When an O atom (bonded to 2 Ga and 2 Zn; 2.82 Å from the defect) at an O vacancy with one H 2.8 Å away (charge -1; as H on metal; the missing O was bonded to 1 Ga and 2 Zn; the metals nearest to the vacant site are Zn at 1.5 Å, Ga at 1.6 Å, Zn at 1.9 Å, Zn at 3.2 Å and Zn at 3.5 Å) in amorphous Ga-Zn-O with Ga:Zn = 1:5 is calculated with LAK on r2SCAN geometries (remark: such values missed their lab check; a learned potential made the glass; metals trap two of the electrons, and in HSE06 such forms are almost never as stable as charge +1), the ¹⁷O quadrupolar coupling constant C_Q is 3.66 MHz.
When the reaction O-Ru(C5H5)* + O3 → O-Ru(C5H5O3)* (oxidant's insertion; following O-H* + RuCp2 → O-Ru(C5H5)* + CpH; the grafted Ru is bonded to one O and one OH of the surface) on α-cristobalite SiO2(101) with 4.9 Q3 silanols (single Si-OH) per nm² (1.63 nm² slab cell) is calculated with r2SCAN+rVV10 (remark: its electronic state is in doubt; the surface has already gained unpaired spins), the ZPE correction to the activation barrier, relative to the adsorbed state is -0.02 eV.
When interstitial Al in Ni5Al3 in Cmmm (with the a axis shorter than b) is calculated with DFT (PBEsol) (remark: the same calculation in r2SCAN missed its lab check on diffusion in compounds; its lowest form is Al on Ni's site plus Ni interstitial; a lower path may exist; the path runs obliquely to this direction), the migration barrier along b is 1.52 eV and the activation energy for diffusion along b (formation + migration), stoichiometric crystal at 300 °C is 5.46 eV.
We ran r2SCAN-D4//ωB97X-D3(BJ) on gaseous LaCp2(SH) (name: bis(cyclopentadienyl)(sulfanyl)lanthanum) (remark: not checked against measurements) and found that its IE_v is 7.76 eV, its AIE is 7.50 eV, its vertical electron affinity (VEA) is 0.58 eV, its electron affinity (adiabatic) is 0.71 eV and its anion vertical detachment energy is 0.71 eV.
When the recoil ejection of HfF from the surface of fluorinated monoclinic HfO2(-111) surface with 18.3 F atoms per nm² (kick 25° from the outward normal at a random open azimuth to the group HfF as a whole, which has 3 Hf-O and 4 Hf-F bonds to the surface and whose Hf lies 1.78 Å below the highest atom, 1.31 nm² cell at 0 K, one trajectory after a recoil of 13.0 eV) is calculated with r2SCAN molecular dynamics (remark: may be off, as the trajectory didn't conserve energy well), the potential energy gain after 18.22 fs is 1.71 eV, the potential energy gain after 35.48 fs is 3.21 eV, the potential energy gain after 53.48 fs is 4.33 eV, the potential energy gain after 74.48 fs is 5.80 eV, the potential energy gain after 101.36 fs is 6.53 eV and the potential energy gain after 140.9 fs is 6.85 eV.
We ran HSE06 hybrid DFT on oxygen vacancy near the HfO2/Ge(001) interface (1.2 Å into the amorphous HfO2 from interface 1, the upper (001) face of Ge against HfO2, at a site bonded to 1 Ge + 1 Hf) (remark: one site in one model; shallow levels aren't counted; includes a wider rearrangement of the stack; the defect moves or rebonds away from this site; a lower structure may be missing) and found that its charge state stable for all Fermi levels in the Ge band gap is 2 e.
When initially bare Mo(211), after adsorbing 16.5 N per nm² (0.97 nm² cell) is calculated with r2SCAN+rVV10 (remark: a rebuilt layer, which a real surface needn't reach; its electronic state is in doubt; r2SCAN+rVV10's magnetism here may be an artefact), the mean net atomic charge (Bader) before modification, surface Mo that gains 1 added N neighbors is 0.05 e, the mean Bader charge of surface Mo bonded to 1 added N, after modification is 0.26 e, the mean Mo–Mo back-bond length before modification, for back bonds that stay intact, surface Mo bonded to 1 of the added N is 2.714 Å and the avg. Mo-Mo back bond length, modified surface, intact bonds, surface Mo with 1 added N is 2.786 Å.
When a substitutional Zn atom paired with interstitial H (Zn_Si–H_i) in diamond cubic silicon in Fd-3m, no. 227 (minimum-energy configuration at every charge state) is calculated with HSE06 hybrid DFT, the thermodynamic transition level ε(0/-1) relative to the valence band maximum at a hydrostatic volumetric strain of -1.5% is 0.272 eV, the thermodynamic transition level ε(0/-1) relative to the valence band maximum at a hydrostatic volumetric strain of +1.5% is 0.286 eV, the Fermi level above E_V at which the stable charge state changes between 0 and -1, for the lowest-energy defect orientation at -1% strain under uniaxial stress along [110] is 0.234 eV and the Fermi level above E_V at which the stable charge state changes between 0 and -1, for the lowest-energy defect orientation at +1% strain under uniaxial stress along [110] is 0.263 eV.
We ran PBEsol on HSE06 geometries on Re on Ga's site in wurtzite GaN in P63mc (charge +1, spin 1/2, about Cs symmetry, nucleus: Re with 4 N at 1.93 to 2.04 Å, part of the defect and with the most spin) and found that its local spin population from Voronoi analysis is 0.673 electrons.
We ran r2SCAN meta-GGA on an In atom (bonded to 6 O; to 5 O without the defect; 3.36 Å from the defect) at an O vacancy with one H 3.7 Å away (charge -1; as H on metal; the missing O was bonded to 1 In and 2 Zn; the metals nearest to the vacant site are Zn at 1.7 Å, In at 1.8 Å, Zn at 1.8 Å, Zn at 3.0 Å and In at 3.4 Å) in amorphous In-Zn-O with In:Zn = 2:1 (remark: such values missed their lab check, which had only other elements; a learned potential made the glass; it may ionize in a larger cell; metals trap two of the electrons, and in HSE06 such forms are almost never as stable as charge +1) and found that its C_Q (e²qQ/h) of ¹¹⁵In is -170 MHz and its η_Q is 0.71.
We ran LDA on PBEsol geometries on randomly placed Ga atoms on Al sites in Al3Sc in Pm-3m (5.8 per 100 lattice sites, or 8% of the Al sites) and found that its N(E_F) is 0.33 states/(eV atom).
We ran DD-RSH-CAM on Cu at the Zr position (CuZr) in HZO (HfZrO4) in Cmmm, no. 65 (remark: less sure for a partly filled d or f shell; this method missed its lab check) and found that its trap level E_t − E_v (+1/0) is 1.62 eV, its trap depth E_c − E_t (+1/0) is 4.90 eV, its trap level E_t − E_v (0/−2) is 1.69 eV, its trap depth E_c − E_t (0/−2) is 4.83 eV, its trap level E_t − E_v (−2/−3) is 5.58 eV and its trap depth E_c − E_t (−2/−3) is 0.94 eV.
When a Si vacancy with added 3 H near the interface of SiO2 on Si0.75Ge0.25(001) strained to Si (3.5 Å into the Si0.75Ge0.25 from interface 1) is calculated with r2SCAN meta-GGA (remark: one site in one model; shallow levels aren't counted), the q(E_F = E_VBM), Si0.75Ge0.25 is 0.00 e and the stable charge state at the CBM of Si0.75Ge0.25 is -1 e.
When antipolar orthorhombic (Pbca) Hf0.75Zr0.25O2 with Ba on 3.12% of the cation sites and compensating vacancies on 1.56% of the O sites (stress-free, one quasi-random Hf23Zr8BaO63 cell) is calculated with HSE06 on r2SCAN+rVV10 geometries (remark: not checked against measurements), the HOMO energy relative to the polar Pca2_1 phase, anion-aligned is -0.09 eV and the conduction band minimum relative to that of the polar Pca21 phase (aligned at the anions) is 0.20 eV.
We ran transition-state theory on RPBE//r2SCAN+rVV10 on the etch step (*Ge)Ge(OH)3 + HF(g) → *GeH + GeF(OH)3(g) (HF breaking the last Ge-Ge back bond) on H-terminated Ge(111) (one H per surface Ge atom) (periodic slab with a lateral area of 1.25 nm²) (remark: r2SCAN+rVV10 missed its lab check on barriers) and found that its log10 of the reaction rate per free site in s⁻¹ from the gas phase at 1 Torr and 25 °C is -25.3, its log10 of the reaction rate per free site in s⁻¹ from the gas phase at 1 Torr and 250 °C is -13.7, its log10 of the reaction rate per free site in s⁻¹ from the gas phase at 1 Torr and 600 °C is -7.4, its log10 of the rate constant in s⁻¹ for reaction from the adsorbed state at 25 °C is -19.3 and its log10 of the rate constant in s⁻¹ for reaction from the adsorbed state at 250 °C is -5.7.
We ran PBEsol (partly with r2SCAN force constants) + T-matrix and Boltzmann transport on interstitial Ni (Ni_i) in cubic indium(III) oxide (defects of charge +4, ignoring scattering from mobile carriers) (remark: the same calculation in r2SCAN missed its lab check on dopants that give free carriers; the defect's scattering is probably a little low) and found that its lattice contribution to the thermal conductivity at room temperature with 1 × 10¹⁷ defects per cm³ is 12.8 W/(m K), its lattice thermal conductivity at room temperature for a defect concentration of 1 × 10¹⁸ cm⁻³ is 12.6 W/(m K), its lattice thermal conductivity (LTC) with 1 × 10^19 defects/cm^3 at room temperature is 11.4 W/(m K) and its lattice thermal conductivity at room temperature for a defect concentration of 1 × 10²⁰ cm⁻³ is 7.33 W/(m K).
We ran DFT (PBEsol) on cation-codoped polar orthorhombic HfO2 containing Y (12.5% of cation sites) and W (6.25% of cation sites) (fully relaxed, one Hf26Y4W2O64 SQS, uniform shift-across (SA) switching path through Pbcm, O passing through the cation planes) (remark: the same calculation in r2SCAN+rVV10 missed its lab check; real films switch at far lower fields) and found that its theoretical intrinsic coercivity from the steepest slope of the polarization-reversal path, forward is 21.8 MV/cm and its ideal coercive field from the steepest point of the switching energy profile, backward is 22.9 MV/cm.
When the ligand transfer F* + HCl → Cl* + HF, which hands Cl to the added Ga atom (originally bonded to 6 F) on GaF3(01-12) with an extra GaF3 formula unit (lateral cell area of 2.01 nm²) is calculated with RPBE//r2SCAN+rVV10 (remark: not checked against measurements; a surface atom is also pulled from its site), the energy change from the separated reactants to the products as adsorbed, desorption not included is -1.27 eV.
We ran rev-vdW-DF2 on CoH(PF3)4(ads) on (Co,Si)-terminated CoSi(100) with N(CH3)2(ads) already present at 2.6 nm⁻² (simulation cell of 1.56 nm² in the surface plane) (remark: this method missed its lab check on clean surfaces; it may split as it lands) and found that its adsorption energy (negative values indicate binding) is -0.50 eV and its ΔE_ads relative to the clean surface (positive = weaker adsorption) is 0.21 eV.
When an O atom (bonded to 2 In and 1 Ga; to 2 In and 2 Ga without the defect; 1.95 Å from the defect) at an O vacancy (charge +2; the missing O was bonded to 1 In and 2 Ga; nearest metals In at 2.0 Å, Ga at 2.3 Å, Ga at 2.5 Å, Ga at 3.5 Å and Ga at 3.7 Å) in a-In–Ga–Zn–O with cation ratio In:Ga:Zn = 2:3:1 is calculated with r2SCAN meta-GGA (remark: such values missed their lab check; a learned potential made the glass; includes a lasting rearrangement of the glass), the ¹⁷O quadrupolar coupling constant C_Q is 6.12 MHz and the η_Q is 0.23.
When MgCp2 adsorbed on chlorinated rutile TiO2(110), with 2.6 terminal Cl and 2.6 bridging Cl per nm² (coverage 0.87 × 10¹⁴ cm⁻², molecular state) is calculated with r2SCAN+rVV10 (remark: not checked against measurements; depends on the slab's thickness), the E_ads (negative for stable adsorption) is -1.01 eV.
When Ca on Al's site next to Zn on Al's site in α-Al2O3 in R-3c (in its lowest form at each charge) is calculated with DD-r2SCAN (remark: the supercell may bias an open shell's anisotropy; not checked against measurements), the lowest of the three principal elastic dipole components, charge -1, Fermi level pinned to the VBM (positive = lattice dilation) is 18.7 eV, the intermediate principal double-force moment of the defect (elastic dipole, positive = expansive), charge -1, Fermi level at the top of the valence band is 31.4 eV and the P_1 in the -1 charge state for E_F = E_v (elastic dipole principal values ordered P_1 ≥ P_2 ≥ P_3, positive for dilatation of the crystal) is 39.5 eV.
We ran PBEsol on HSE06 geometries on Zr at the Al position paired with a vacant N site (ZrAl–VN) in wurtzite aluminum nitride (charge -1, spin 1/2, about Cs symmetry, nucleus: Al with 3 N at 1.91 to 1.95 Å, 2.75 Å from the atom with the most spin) and found that its ²⁷Al C_Q is -7.20 MHz and its local spin population from Voronoi analysis is 0.066 electrons.
We ran HSE06 hybrid DFT on Mo on Al's site in luzonite Ga3AlAs4 in P-43m (an ordered alloy) and found that its most positive stable charge state is 1 e and its lowest stable defect charge state is -1 e.
We ran ωB97M-V//r2SCAN+rVV10 on the reaction OH* + EtOH → OEt* + H2O (surface group's replacement) on hydroxylated β-Ga2O3(010), with 5.8 terminal OH and 5.8 bridging OH per nm² (1.37 nm² cell) (remark: not checked against measurements; the barrier may be largely the molecule's release from another site) and found that its activation energy with respect to the adsorbed reactant is 0.84 eV, its energy of the transition state above the separated reactants is -0.26 eV, its reverse barrier from the adsorbed products is 0.42 eV and its ΔE‡_overall, largest rise from any state to a subsequent one, desorption step included is 0.98 eV.
When SiHCl3(ad) → SiCl3(ad) + H(ad) on RuSi(110) (CsCl prototype, Ru/Si-terminated) with Ru precoverage 16.5 nm⁻² (simulation cell of 0.97 nm² in the surface plane) is calculated with r2SCAN+rVV10//rev-vdW-DF2 (remark: the same calculation in rev-vdW-DF2 missed its lab check on clean surfaces' barriers; the program warned about an electronic state; the clean surface's value is doubtful; the saddle is mainly another motion than the bond's breaking), the ΔΔE_TS (covered − clean, each vs. gas phase) is -0.53 eV.
When the aqueous reaction of water with the InN model cluster InF2(H2O)-NHIn(OH)2(H2O) that breaks the In–N bond (hydrolysis pathway, in pure water, 3 extra water molecules treated explicitly) is calculated with LC-ωPBE-D3(BJ)/SMD//B3LYP-D4 (remark: this method missed its lab check; the change with temperature is unreliable; the metal has fewer neighbors than in many solids, so may react far more easily than its film; the metal may hold too few waters; ωB97M-V's barriers on metals are below measured ones; forms with a further bridge, which can be much lower, were left out), the log₁₀(k_TST/s⁻¹) per bond (pure H₂O, 80 °C) is 2.4 and the log₁₀(k_TST/s⁻¹) per bond (pure H₂O, 160 °C) is 4.2.
When W on In's site next to a vacancy of Zn in InGaZnO4 in P2/m (Ga and Zn ordered in rows, charge 0, spin 1/2, on the In site with 6 O at a mean 2.19 Å, about C1 symmetry, nucleus: In with 6 O at 2.15 to 2.23 Å, 3.34 Å from the atom with the most spin) is calculated with DD-PBE0 on HSE06 geometries (remark: sensitive to the k-mesh; the isotropic part lacks core polarization), the Fermi contact hyperfine parameter a of ¹¹⁵In is 406 MHz and the anisotropic ¹¹⁵In hyperfine interaction constant b (A∥ = a + 2b) is 4.63 MHz.
When La at the Hf position paired with Ti at the Hf position (LaHf–TiHf) in hafnon (hafnium silicate) (minimum-energy configuration at every charge state) is calculated with HSE06 hybrid DFT (remark: the supercell may bias an open shell's anisotropy; not checked against measurements), the thermodynamic transition level ε(0/-1) relative to the valence band maximum at a hydrostatic volumetric strain of -1.5% is 0.927 eV, the thermodynamic transition level ε(0/-1) relative to the valence band maximum at a hydrostatic volumetric strain of +1.5% is 0.931 eV, the ε(0/-1) − E_VBM at -2% biaxial (001) strain is 0.973 eV, the ε(0/-1) − E_VBM at +2% biaxial (001) strain is 0.902 eV, the Fermi level above E_V at which the stable charge state changes between 0 and -1, for the lowest-energy defect orientation at -1% strain under uniaxial stress along [100] is 0.961 eV and the Fermi level above E_V at which the stable charge state changes between 0 and -1, for the lowest-energy defect orientation at +1% strain under uniaxial stress along [100] is 0.946 eV.
We ran RPBE on r2SCAN+rVV10 geometries on a shorted thin-film capacitor of wurtzite-structured Al0.86Sc0.14N(0001) with N-terminated VN(111) as top and bottom electrodes (8 cation layers, ordered alloy whose minority cations form zigzag chains, rocksalt VN pseudomorphic to the film, single ferroelectric domain, abrupt junctions) (remark: the same calculation in r2SCAN+rVV10 missed its lab check; an electrode reconstructed; includes any change in the interface's bonding) and found that its Φ_n(P away from electrode) − Φ_n(P toward electrode) is -0.14 eV.
When H at an interstitial site near the interface between the MoS2 monolayer and its amorphous Al2O3 overlayer (0.4 Å into the amorphous Al2O3 from interface 1, bonded to 1 O at charge +1, bonded to 1 S at charge -1, Fermi level at the VBM of monolayer MoS2, against H2 molecules) is calculated with HISS (remark: one site in one model; not checked against measurements), the E_form(q = +1) is -2.33 eV and the E_form(q = -1) is 3.32 eV.
We ran rev-vdW-DF2 on an ordered monolayer of the alcohol C10H5F17O (R-OH → RO* + ½ H2, R = 1H,1H,2H,2H-perfluorodecyl) on bare Ag(111) (3.47 molecules per nm², 1 per cell) (remark: not checked against measurements) and found that its energy of reaction per attached molecule starting from the unfunctionalised substrate and the gas (negative if downhill) is -0.37 eV, its reaction energy per unit area relative to the uncoated surface and gas-phase molecules (negative = favorable) is -1.3 eV/nm² and its bare-substrate work function is 4.81 eV.